| Compound | Symmetry | Method | Remark | Enthalpy of formation [eV/atom] |
|---|---|---|---|---|
| monoclinic NbMoSe4 | #8 | DFT (LDA) | doubtful: it includes the strain energy of another functional's geometry | -0.8 |